First-principles data

Formula  Space group  System  Functional  Mean density of states in a window of roughly ±0.2 eV centred on EF [states/eV per atom]
Ta6Nb5  C2/m  (100) surface, 17.6 Å film  HISS  0.957
Cu1 Nb1 Se2(11-20)  P63mc  7.0 Å slab  BEEF-vdW  0.249
Ba1 Sb2 Zn2(1 0 0)  P4/nmm  7.6 Å slab  r2SCAN+SOC  0.452
Au2 Ca2 Ga1 Mg3  Cm  -  HSE  0.415